{"compound": "Bi1 Br1 Ca1 O2", "space_group": "P21/m, #11", "method": "HSE06", "calculated band gap [eV]": 4.21}
{"compound": "B4 Co4 Gd1", "space_group": "P42/n, #86", "method": "r2SCAN", "magnetic moment [μB per atom]": 0.00}
{"compound": "Cs2 F6 Hg1 Pb1", "space_group": "R-3, #148", "method": "r2SCAN+rVV10", "calculated least direct gap [eV]": 3.26}
{"compound": "Au4 K1 Sn2", "space_group": "I-4c2, #120", "method": "r2SCAN", "magnetic moment [μB per atom]": 0.00}
{"compound": "PdTeS", "space_group": "Pc", "method": "r2SCAN+rVV10", "volume [Å³ per atom]": 23.1}
{"compound": "Au1 Li1 O2", "space_group": "C2/m, #12", "method": "r2SCAN", "largest atomic moment [μB]": 0.52, "magnetisation [T]": 0.00, "size of the spin polarisation at Fermi level [%]": 0.0, "lead of parallel spins over the best other order [meV per magnetic atom]": -15}
{"compound": "F6 Sr2 Zn1", "space_group": "Cmce, #64", "method": "r2SCAN", "volume [Å³ per atom]": 13.3}
{"compound": "Cu3 O7 Si2", "space_group": "P-3m1, #164", "method": "r2SCAN+D4", "density [g/cm³]": 3.59, "energy above competing phases [meV/atom]": 173}
{"compound": "molybdenum borocarbide (Mo2BC)", "space_group": "Cmcm, #63", "method": "PBE", "magnetic moment [μB per atom]": 0.00}
{"compound": "B1 Ba1 F5", "space_group": "Pmn21, #31", "method": "PBE", "volume [Å³ per atom]": 14.3}
{"compound": "Ga5 Hf1 Pt1", "space_group": "P4/mmm, #123", "method": "r2SCAN", "bulk modulus [GPa]": 116}
{"compound": "Be5 Ni3 Zr4", "space_group": "Pm, #6", "system": "spin-restricted", "method": "r2SCAN", "shear modulus [GPa]": 65, "Young's modulus [GPa]": 167}
{"compound": "O4 Sb1 Tl1", "space_group": "I41md, #109", "method": "r2SCAN+rVV10", "formation energy [eV per atom]": -1.24}
{"compound": "Ni4 O8 Sr1", "space_group": "R-3m, #166", "method": "r2SCAN+U", "largest atomic moment [μB]": 1.68, "magnetisation [T]": 0.00, "lead of parallel spins over the best other order [meV per magnetic atom]": -3}
{"compound": "Co1 Mn1 O2", "space_group": "R-3m, #166", "method": "r2SCAN+U", "volume [Å³ per atom]": 10.3}
{"compound": "I1 Te1 Zr1", "space_group": "P-1, #2", "method": "r2SCAN", "magnetic moment [μB per atom]": 0.00}